| formula | space group | system | functional | remark | V/N [Å³ per atom] |
|---|---|---|---|---|---|
| YAlCO | R-3m | - | DFT-HSE06 | - | 13.3 |
| ordered Si$_{0.3}$Ge$_{0.7}$ | R3m | under biaxial strain of +1% in the (0001) plane | Tersoff (force field) | - | 22.1 |
| SrCrGe | P4/nmm | - | SevenNet-0 (machine-learned potential) | not the ground state | 26.0 |
| ZrTaRu$_2$ | P4/mmm | - | SevenNet-0 (machine-learned potential) | - | 16.9 |